Computed values

unsupported (-111) nanosheet comprising 6 cationic layers of m-HfO2 (P21/c), clean surfaces, 1 Mg substituting for Hf and 1 O vacancy per 44 Å² cell, dopants in the subsurface (second) cation layer; r²SCAN+rVV10 (remark: not checked against measurements; includes a move of the O vacancy to the surface); Mg substitution energy, rocksalt MgO consumed and monoclinic HfO2 produced 1.430 eV per Mg; change in vacuum-level discontinuity on dopant incorporation (surface near the dopants minus remote surface) -0.76 eV
in-plane P diffusion in the Σ5 (310)/[001] symmetric tilt GB of BCC Mo; RPBE (remark: the same calculation in r2SCAN missed its lab check); Arrhenius activation energy for diffusion along [001], including any point-defect formation term 1.63 eV; Arrhenius activation energy for diffusion along [1-30], including any point-defect formation term 1.63 eV; activation energy in the easiest direction minus the bulk value -1.98 eV; effective boundary activation energy with segregation, Qgb + E_seg, minus the bulk activation energy (lowest-Q direction) -3.54 eV
zinc-blende InP in F-43m, Ga on P's site, charge +3, spin 1/2, about Cs symmetry, nucleus: Ga with 1 P at 2.67 Å and 3 In at 2.78 to 3.02 Å, part of the defect and with the most spin; HSE06 hybrid DFT (remark: this charge is never the stable one); integrated spin magnetization in the atom's Voronoi volume 0.284 electrons; Ns↑ − Ns↓ in the atom's PAW sphere -0.012 electrons; PAW-sphere p spin population of the atom 0.205 electrons; d-projected spin magnetization within the atom's PAW sphere 0.009 electrons
α-Al2O3 in R-3c, No. 167, cobalt at an interstitial site, defect conc. 1E20/cm3, q = +1, 2 unpaired e⁻, excl. free-carrier scattering; HSE06 (partly with r²SCAN force constants) + T-matrix and Boltzmann transport (remark: the same calculation in r2SCAN missed its lab check on dopants that give free carriers; the defect's scattering is probably a little low; leaves out scattering by the defect's spin or reorientation); κ_lat perpendicular to c at room temperature 28.3 W/(m K); phonon thermal conductivity parallel to the c-axis at room temperature 29.9 W/(m K)
amorphous mixed oxide of indium, gallium and zinc in the atomic proportions 2:3:1, O atom (bonded to 2 In and 1 Ga; to 2 In and 2 Ga without the defect; 1.95 Å from the defect) at an O vacancy (charge +2; the missing O was bonded to 1 In and 2 Ga; nearest metals In at 2.0 Å, Ga at 2.3 Å, Ga at 2.5 Å, Ga at 3.5 Å and Ga at 3.7 Å); HSE06 on r²SCAN geometries (remark: such values missed their lab check; a learned potential made the glass; includes a lasting rearrangement of the glass); ¹⁷O quadrupolar coupling constant C_Q 6.31 MHz
amorphous mixed oxide of indium, gallium and zinc in the atomic proportions 3:1:1, O atom (bonded to 1 In and 3 Zn; 3.70 Å from the defect) at interstitial H (charge +1; as a hydroxyl; nearest metals Zn at 2.4 Å, Zn at 2.4 Å, In at 2.7 Å, In at 2.9 Å and Ga at 3.0 Å); LAK on r²SCAN geometries (remark: such values missed their lab check; a learned potential made the glass); ¹⁷O quadrupolar coupling constant C_Q -1.41 MHz
gaseous GaBrF2; ωB97X-D3(BJ); dipole moment 1.33 D
Ge(110) whose top Ge atoms each carry one H, after 1.5 O per nm² have adsorbed, 1.36 nm² supercell; r²SCAN+rVV10; mean net atomic charge (Bader) before modification, surface Ge that gains 1 added O neighbours 0.31 e; mean net atomic charge (Bader) after modification, surface Ge with 1 added O neighbours 0.65 e; initial mean bond distance to back-bonded Ge neighbours, intact bonds, for surface Ge that takes up 1 added O 2.433 Å; mean bond distance from surface Ge carrying 1 added O to its back-bonded Ge neighbours, intact bonds, after modification 2.439 Å
SiCl2I2 adsorbed on Co/Si-terminated CoSi2(110); rev-vdW-DF2; vibrational zero-point energy change accompanying adsorption 0.01 eV; net Bader charge of the adsorbate 0.09 e; work function shift on adsorption at 1 adsorbate per 1.21 nm² -0.57 eV; highest harmonic wavenumber of the adsorbate 565 1/cm
beta-N4Si3, carbon at the silicon position adjacent to a nitrogen monovacancy, 3-fold Si-coordinated N site, mean distance 1.73 Å, total magnetic moment 1 μB for q = +2 and 0 μB for q = +1; r2SCAN meta-GGA (remark: one charge is never the lowest (negative U); one charge would lose its carrier to a band); mass-weighted displacement ΔQ between charge states +2 and +1 2.76 amu^½ Å; largest atomic displacement between the +2 and +1 charge states 0.34 Å
GeCl(OH)3 + H2O → Ge(OH)4 + HCl (gas-phase protonolysis); PBE0-D3(BJ)//ωB97X-D3(BJ); enthalpy change of the reaction at 298 K 28.9 kJ/mol
reaction Ru(CH3)Cp(CO)2* → Ru(CH3)Cp(CO)* + CO* on Ru(0001) precovered with 7.5 NH per nm², supercell area of 1.59 nm²; harmonic transition-state theory on optB88-vdW//rev-vdW-DF2 (remark: the same calculation in rev-vdW-DF2 missed its lab check on clean surfaces' barriers; the layer has a lower arrangement that the search missed; may be too fast, as any rise to the separated fragments isn't counted); log10(k1/s⁻¹), forward step, T = 200 °C 11.2; log10(k1/s⁻¹), forward step, T = 300 °C 11.5; log10(k1/s⁻¹), forward step, T = 400 °C 11.7; log₁₀ of the reaction probability per gas-surface collision at 300 °C, without blocking by the layer 0.0
InMe3 adsorbed on GaAs(100)-(2×2), ending in As dimers with one H each, molecularly adsorbed at 0.78 per nm²; r²SCAN+rVV10 (remark: at best metastable, as a reacted form is lower in r2SCAN+rVV10); net Bader charge of the adsorbate -0.12 e; shift in the local vacuum level above the surface upon adsorption 0.24 eV
Zr in P63/mmc, No. 194, yttrium diffusion via vacancies, occupying the Zr lattice site, associated with a missing Zr atom; r2SCAN meta-GGA (remark: this method missed its lab check on differences between solutes); activation energy for diffusion including vacancy formation, thermal equilibrium vacancies 2.89 eV; extrinsic diffusion activation energy (fixed vacancy concentration) 0.60 eV
SiMe3(NHSiMe3) adsorbed on Si(111), with one Cl on each top Si atom, molecularly adsorbed at 0.87 per nm²; r²SCAN+rVV10; shortest nonbonded H···Cl distance between adsorbate H and surface Cl 2.80 Å
decomposition of Al(CH3)3* to Al(CH3)2* + CH3* on CO-covered Al/Co-terminated CoAl(110) at 6.6 CO/nm², supercell area of 0.91 nm²; RPBE//rev-vdW-DF2 (remark: the layer rearranges into a higher form than its reference, and a lower one may exist; no saddle, as the path falls straight to the products; DFT didn't follow the whole path); height of the proposed path's energy maximum above the individually adsorbed products 1.33 eV; energy of the highest point on the proposed path relative to the gas-phase reactant 1.17 eV